GeO, free-standing 2D crystal by PBEsol -> electron affinity 3.50 eV
ordered In<sub>0.5</sub>Al<sub>0.25</sub>Ga<sub>0.25</sub>S<sub>0.25</sub>Se<sub>0.75</sub> [P3m1] by HSE06@PBE -> calculated band gap 1.32 eV
Zr-Cd compound ZrCd<sub>2</sub> [I4/mmm], -1.5% biaxial strain parallel to (001) by PET-OMAD-S (machine-learned potential) -> energy relative to the unstrained cell 1.233 meV/atom, mean in-plane stress, positive in tension -0.862 GPa
NiPt<sub>3</sub>Si<sub>4</sub> (nickel platinum silicide) [Pm], +1% biaxial strain parallel to (100) by SevenNet-0 (machine-learned potential) -> volume 14.7 Å³/atom
SnSi<sub>2</sub>O<sub>6</sub> [C2], +2.4% biaxial strain parallel to (010) by rigid-ion Morse (force field) -> volume 15.6 Å³/atom
Be-Zn compound Be<sub>5</sub>Zn [P6/mmm] by PBE -> elastic constant C33 280.6 GPa, elastic constant C44 104.8 GPa, Poisson's ratio (Hill average) 0.157, longitudinal speed of sound in a polycrystal 8.497 km/s, transverse speed of sound in a polycrystal 5.420 km/s, elastic Debye temperature 841.1 K
AlBiFe2O6 [R3], on the lattice of TiBiFe2O6 by PBE -> largest spin moment on one atom 4.333 μB
WCrSi<sub>4</sub> (tungsten chromium silicide) [Cmmm], -0.8% biaxial strain parallel to (001) by LDA -> volume 12.3 Å³/atom
Mn-Ir-Pd compound Mn<sub>2</sub>IrPd [C2/m] by PBEsol -> shortest distance from Ir to its first shell of neighbours 2.595 Å, longest distance from Ir to its first shell of neighbours 2.761 Å
PbGe<sub>9</sub> (lead germanide) [Imm2] by GFN1-xTB (tight binding) (remark: without LO-TO splitting) -> top optical phonon 224 cm-1
TiSiO4 [C2] by HSEsol -> calculated smallest direct gap 5.416 eV
TiNiAl2 [Pmc21], on the lattice of TiPtAl2 by vdW-DF-C09 -> density of states within about 0.2 eV of the Fermi level 0.808 states/eV per atom
CaPbSe2 [R-3m] by MACE-MPA-0 (machine-learned potential) -> volume 28.5 Å³/atom
HfSnO<sub>4</sub> (hafnium tin oxide) [Cmmm], using the HfGeO<sub>4</sub> cell parameters by r2SCAN -> calculated band gap 4.11 eV
AlBNP [P-6m2] by PBE+D3(BJ) -> volume 14.0 Å³/atom
TaS<sub>2</sub> (tantalum sulfide), free-standing 2D crystal, +1% in-plane biaxial strain by PBE -> work function 5.07 eV
LiCaN [Pnma], +2% biaxial strain in the (001) plane by GW (G0W0 from PBE) -> calculated band gap 2.01 eV
2H-SiC [P63mc] by PBE -> lowest optical phonon at the zone centre (negative if imaginary) 257.0 cm⁻¹, mean electronic relative permittivity 7.053; vs experiment: electronic permittivity = 6.84 (2H, along c)
rock-salt SnTe, -1.5% biaxial strain parallel to (001) by PBE -> energy relative to the unstrained cell 5.454 meV/atom, mean in-plane stress, positive in tension -1.845 GPa
MoNBr [Cmmm], at 6 GPa by PBE -> density of states within about 0.2 eV of the Fermi level 0.714 states/eV per atom
Hg2SeTe [R3m] by PBEsol -> energy of formation -0.16 eV/atom
TaSiC2 [P3m1] by PBE -> volume 12.4 Å³/atom
ScGa2Al5N8 [P-42m] by PET-MAD-S 1.6 (machine-learned potential) -> lowest optical phonon at the zone centre (negative if imaginary) 172.1 cm⁻¹
c-Na<sub>3</sub>PSe<sub>4</sub> by LDA -> lowest optical phonon at the zone centre (negative if imaginary) 61.56 cm⁻¹